Calculated properties

| Compound | Symmetry | Case | Method | Remark | Binding energy to the dislocation (positive if they attract, Fermi level 0.6 eV above the valence band) [eV] | Binding energy to the dislocation (positive if they attract, Fermi level 2.91 eV above the valence band) [eV] |
|---|---|---|---|---|---|---|
| hexagonal SiC | P6<sub>3</sub>mc, #186 | substitutional Be on the Si site at the Si-core 90° Shockley partial in the basal plane, 4H polytype, Burgers vector 1/3⟨1-100⟩, line along ⟨11-20⟩, glide plane (0001), core structure: glide set, with the double-period reconstruction, one defect per 12.3 Å of line | HSE06 on r²SCAN geometries | the same calculation in r2SCAN missed its lab check in Si | 4.05 | 0.31 |